First-principles data

formula, method, remark, result
film of NaCl(100) (Fm-3m) on SrP(10-10) (P-62m), r²SCAN+rVV10, -, work per unit area to separate the interface into two free surfaces 0.580 J m⁻²; closest atomic contact across the interface 2.74 Å; interface dipole -0.804 eV
"film of TaN(10-10) (P-62m) on GaF3(10-11) (R-3c), lattice match 2", r²SCAN+rVV10, this method failed a lab check: work of separation, work per unit area to separate the interface into two free surfaces 2.41 J m⁻²
film of Ir(100) (Fm-3m) on CuMnAs(001) (P4/nmm), r²SCAN+rVV10, -, work per unit area to separate the interface into two free surfaces 5.34 J m⁻²; closest atomic contact across the interface 2.67 Å; Φ(Ir) − Φ(CuMnAs) 1.05 eV
film of RuB2(110) (Pmmn) on ZnS(100) (F-43m), r²SCAN+rVV10, this method failed a lab check: work of separation, work per unit area to separate the interface into two free surfaces 1.51 J m⁻²
"Fm-3m LiI(100) on I-42d CuInTe2(001), fit 4", r²SCAN+rVV10, -, work per unit area to separate the interface into two free surfaces 0.122 J m⁻²; closest atomic contact across the interface 3.62 Å; interface dipole -0.182 eV
"film of Si(100) (Fd-3m) on Si3N4(10-10) (P63/m), lattice match 2", r²SCAN+rVV10, -, work per unit area to separate the interface into two free surfaces 2.69 J m⁻²; closest atomic contact across the interface 1.82 Å; interface dipole 0.0359 eV
film of Nd2O3(01-11) (P-3m1) on La2O3(01-11) (P-3m1), r²SCAN+rVV10, -, work per unit area to separate the interface into two free surfaces 2.08 J m⁻²; closest atomic contact across the interface 2.32 Å; interface dipole 0.151 eV
Fm-3m Al(111) on P63mc MgTe(11-20), r²SCAN+rVV10, this method failed a lab check: work of separation, work per unit area to separate the interface into two free surfaces 0.419 J m⁻²
"film of NbN(100) (Fm-3m) on NaF(100) (Fm-3m), lattice match 2", r²SCAN+rVV10, this method failed a lab check: work of separation, work per unit area to separate the interface into two free surfaces 0.446 J m⁻²
P4/nmm ZrSiSe(001) on Cmc21 WP2(010), r²SCAN+rVV10, -, work per unit area to separate the interface into two free surfaces 0.337 J m⁻²; closest atomic contact across the interface 3.00 Å; Φ(ZrSiSe) − Φ(WP2) -0.113 eV
film of GaN(0001)A (P63mc) on BN(0001) (P63/mmc), r²SCAN+rVV10, -, work per unit area to separate the interface into two free surfaces 0.597 J m⁻²; closest atomic contact across the interface 1.58 Å; interface dipole -0.465 eV
film of TaS2(0001) (P63/mmc) on Mo3B2(201) (P4/mbm), r²SCAN+rVV10, -, work per unit area to separate the interface into two free surfaces 1.84 J m⁻²; closest atomic contact across the interface 1.91 Å; Φ(TaS2) − Φ(Mo3B2) 1.32 eV
film of TaN(100) (Fm-3m) on LiO(10-12) (P63/mmc), r²SCAN+rVV10, this method failed a lab check: work of separation, work per unit area to separate the interface into two free surfaces 6.35 J m⁻²
film of Ta2O5(110) (C2/c) on P(010) (Cmce), r²SCAN+rVV10, -, work per unit area to separate the interface into two free surfaces 0.503 J m⁻²; closest atomic contact across the interface 2.80 Å; interface dipole 0.655 eV
P-6m2 InSe(0001) on P21/c LaVO4(010), r²SCAN+rVV10, -, work per unit area to separate the interface into two free surfaces 0.277 J m⁻²; closest atomic contact across the interface 2.94 Å; interface dipole -0.0720 eV
R-3m Sb2Te2Se(0001) on Cmc21 Si2N2O(110), r²SCAN+rVV10, -, work per unit area to separate the interface into two free surfaces 0.533 J m⁻²; closest atomic contact across the interface 2.51 Å; interface dipole -1.27 eV